Calculated properties

Ga2GeS4 in P-3m1 | r²SCAN+rVV10 | hole mass in the heaviest direction: 6.20 mₑ | holes' distance to the next band at their edge: 1.64 eV | electrons' least distance to the next band, among the states near their edge: 0.22 eV | holes' least distance to the next band, among the states near their edge: 1.10 eV | mean electron mass within the layers: 0.31 mₑ
trigonal BiZnSeBr3 in P3m1, #156 | r²SCAN+rVV10 | hole mass in the heaviest direction: 2.11 mₑ | density-of-states mass of the holes: 4.02 mₑ | holes' distance to the next band at their edge: 0.94 eV | holes' least distance to the next band, among the states near their edge: 0.73 eV | mean hole mass within the layers: 1.11 mₑ
trigonal TlZnS2 in P-3m1, #164 | r²SCAN+rVV10 | hole mass in the heaviest direction: 1.66 mₑ | holes' distance to the next band at their edge: 0.33 eV | electrons' least distance to the next band, among the states near their edge: 0.84 eV | holes' least distance to the next band, among the states near their edge: 0.20 eV | mean mass of the heavier carrier: 0.58 mₑ | contrast between the electrons' and the holes' directions: 5.4
tetragonal Pb2HfTiO6 in I4mm, #107 | r2SCAN meta-GGA | hole mass in the heaviest direction: 1.08 mₑ | holes' distance to the next band at their edge: 0.55 eV | electrons' least distance to the next band, among the states near their edge: 0.17 eV | holes' least distance to the next band, among the states near their edge: 0.45 eV
monoclinic AuCrS4 in P2/m, #10 | r2SCAN meta-GGA | hole mass in the heaviest direction: 0.91 mₑ | holes' distance to the next band at their edge: 0.68 eV | electrons' least distance to the next band, among the states near their edge: 0.11 eV | holes' least distance to the next band, among the states near their edge: 0.62 eV
rock-salt CaTe | r2SCAN meta-GGA | hole mass in the heaviest direction: 0.611 mₑ | holes' distance to the next band at their edge: 0.00 eV | complexity factor of the electrons: 4.2
GaOI in Pca21 | r2SCAN meta-GGA | hole mass in the heaviest direction: 19.38 mₑ | holes' distance to the next band at their edge: 0.25 eV | electrons' least distance to the next band, among the states near their edge: 2.55 eV | holes' least distance to the next band, among the states near their edge: 0.11 eV | distance from the electrons' edge to the other spin's: 0.00 eV | distance from the holes' edge to the other spin's: 0.00 eV
orthorhombic KAuO2 in Cmcm, #63 | r2SCAN meta-GGA | hole mass in the heaviest direction: 27.3 mₑ | holes' distance to the next band at their edge: 0.09 eV | electrons' least distance to the next band, among the states near their edge: 0.00 eV | holes' least distance to the next band, among the states near their edge: 0.01 eV | distance from the electrons' edge to the other spin's: 0.00 eV | distance from the holes' edge to the other spin's: 0.00 eV
rhombohedral BaMgTe2 in R-3m, #166 | r²SCAN+rVV10 | hole mass in the heaviest direction: 0.73 mₑ | holes' distance to the next band at their edge: 0.32 eV | electrons' least distance to the next band, among the states near their edge: 0.74 eV | holes' least distance to the next band, among the states near their edge: 0.23 eV
orthorhombic SmMnO3 in Pnma, #62 | r2SCAN meta-GGA | hole mass in the heaviest direction: 2.13 mₑ | holes' distance to the next band at their edge: 0.62 eV | electrons' least distance to the next band, among the states near their edge: 0.33 eV | holes' least distance to the next band, among the states near their edge: 0.17 eV | distance from the electrons' edge to the other spin's: 0.00 eV | distance from the holes' edge to the other spin's: 0.00 eV
orthorhombic LiGeBr3 in Pnma, #62 | r²SCAN+rVV10 | hole mass in the heaviest direction: 3.75 mₑ | holes' distance to the next band at their edge: 0.00 eV | electrons' least distance to the next band, among the states near their edge: 0.00 eV | holes' least distance to the next band, among the states near their edge: 0.00 eV | distance from the electrons' edge to the other spin's: 0.00 eV | distance from the holes' edge to the other spin's: 0.00 eV
CsHgScI6 in R3 | r²SCAN+rVV10 | hole mass in the heaviest direction: 2.35 mₑ | holes' distance to the next band at their edge: 0.11 eV | electrons' least distance to the next band, among the states near their edge: 0.90 eV | holes' least distance to the next band, among the states near their edge: 0.00 eV
Ruddlesden-Popper Ba2SnO4 in I4/mmm, #139 | r2SCAN meta-GGA | hole mass in the heaviest direction: 2.66 mₑ | holes' distance to the next band at their edge: 0.73 eV | electrons' least distance to the next band, among the states near their edge: 1.11 eV | holes' least distance to the next band, among the states near their edge: 0.15 eV | distance from the electrons' edge to the other spin's: 0.00 eV | distance from the holes' edge to the other spin's: 0.00 eV
cubic Ba2MgTeO6 in Fm-3m, #225 | r²SCAN+rVV10 | hole mass in the heaviest direction: 2.08 mₑ | holes' distance to the next band at their edge: 0.00 eV | least vertical distance from the electrons' band to the next, near its edge: 2.69 eV | holes' least distance to the next band, among the states near their edge: 0.00 eV | distance from the electrons' edge to the other spin's: 0.00 eV | distance from the holes' edge to the other spin's: 0.00 eV
T2-MgAl2C2 | r²SCAN+rVV10 | hole mass in the heaviest direction: 1.74 mₑ | holes' distance to the next band at their edge: 0.46 eV | electrons' least distance to the next band, among the states near their edge: 2.04 eV | holes' least distance to the next band, among the states near their edge: 0.18 eV | limited density-of-states mass of the electrons: 1.27 mₑ
tetragonal BaAu2S2 in I41/amd, #141 | r²SCAN+rVV10 | hole mass in the heaviest direction: 2.60 mₑ | holes' distance to the next band at their edge: 0.00 eV | electrons' least distance to the next band, among the states near their edge: 0.00 eV | holes' least distance to the next band, among the states near their edge: 0.00 eV
hexagonal LiSrAs in P63/mmc, #194 | r²SCAN+rVV10 | hole mass in the heaviest direction: 0.597 mₑ | holes' distance to the next band at their edge: 0.01 eV | limited density-of-states mass of the electrons: 1.32 mₑ
Zr3I4Br2 in Cm | r2SCAN meta-GGA | hole mass in the heaviest direction: 21 mₑ | density-of-states mass of the holes: 1.96 mₑ | holes' distance to the next band at their edge: 0.03 eV | holes' least distance to the next band, among the states near their edge: 0.00 eV
orthorhombic SnICl in Pnma, #62 | r²SCAN+rVV10 | hole mass in the heaviest direction: 1.954 mₑ | holes' distance to the next band at their edge: 0.00 eV | limited density-of-states mass of the electrons: 1.29 mₑ
rhombohedral Tl2BaS2 in R-3m, #166 | r²SCAN+rVV10 | hole mass in the heaviest direction: 0.50 mₑ | holes' distance to the next band at their edge: 1.34 eV | electrons' least distance to the next band, among the states near their edge: 0.37 eV | holes' least distance to the next band, among the states near their edge: 1.23 eV | mean mass of the heavier carrier: 0.54 mₑ
RbY2CuSe4 in Cmcm | r²SCAN+rVV10 | hole mass in the heaviest direction: 2.43 mₑ | holes' distance to the next band at their edge: 0.16 eV | electrons' least distance to the next band, among the states near their edge: 0.00 eV | holes' least distance to the next band, among the states near their edge: 0.09 eV | mean mass of the heavier carrier: 0.73 mₑ | contrast between the electrons' and the holes' directions: 4.4
monoclinic BiSbBr2 in C2/m, #12 | r²SCAN+rVV10 | hole mass in the heaviest direction: 0.76 mₑ | holes' distance to the next band at their edge: 0.75 eV | electrons' least distance to the next band, among the states near their edge: 0.01 eV | holes' least distance to the next band, among the states near their edge: 0.65 eV | mean mass of the heavier carrier: 0.44 mₑ
rhombohedral Ba2PbWO6 in R-3, #148 | r2SCAN meta-GGA | hole mass in the heaviest direction: 0.60 mₑ | holes' distance to the next band at their edge: 1.62 eV | electrons' least distance to the next band, among the states near their edge: 0.32 eV | holes' least distance to the next band, among the states near their edge: 1.20 eV | distance from the electrons' edge to the other spin's: 0.00 eV | distance from the holes' edge to the other spin's: 0.00 eV
rhombohedral B2SeS in R3m, #160 | r²SCAN+rVV10 | hole mass in the heaviest direction: 1.49 mₑ | holes' distance to the next band at their edge: 1.01 eV | electrons' least distance to the next band, among the states near their edge: 0.60 eV | holes' least distance to the next band, among the states near their edge: 0.91 eV | limited density-of-states mass of the electrons: 2.43 mₑ